Computed values

| Formula | Space group | Case | Method | Result |
|---|---|---|---|---|
| ferroelectric LiNbO3 | R3c | -2% biaxial strain in the (0001) plane | DFT (r2SCAN) | strain energy per atom 6.359 meV/atom; mean in-plane normal stress in the tension-positive convention -4.974 GPa |
| Ca5Se4Te | I4/m, no. 87 | -2% biaxial strain in the (001) plane | DFT (r2SCAN) | strain energy per atom 9.035 meV/atom; mean in-plane normal stress in the tension-positive convention -2.781 GPa |
| Al5P2AsSb2 | R3m, no. 160 | -3% biaxial strain in the (0001) plane | PET-OMat-S (machine-learned potential) | strain energy per atom 18.44 meV/atom; mean in-plane normal stress in the tension-positive convention -4.094 GPa |
| Ag2CdGeSeTe3 | Cm | +2% uniaxial strain along [100] | optB88-vdW | strain energy per atom 1.237 meV/atom; uniaxial stress (tension positive) 0.630 GPa |
| MgHgZn2Te4 | P3m1, no. 156 | -2% biaxial strain in the (0001) plane | PET-OMat-S (machine-learned potential) | strain energy per atom 6.310 meV/atom; mean in-plane normal stress in the tension-positive convention -1.568 GPa |
| Al2S3 | C2/m | -1% biaxial strain in the (001) plane | MACE-MPA-0+D3(BJ) (machine-learned potential) | strain energy per atom 1.749 meV/atom; mean in-plane normal stress in the tension-positive convention -1.306 GPa |
| Al3Ga2Sb2As3 | Cm | +1% biaxial strain in the (001) plane | DFT (PBEsol) | strain energy per atom 1.761 meV/atom; mean in-plane normal stress in the tension-positive convention 1.115 GPa |
| hexagonal diamond Si | - | +3% biaxial strain in the (10-10) plane | PET-OMAD-S (machine-learned potential) | strain energy per atom 20.04 meV/atom; mean in-plane normal stress in the tension-positive convention 5.228 GPa |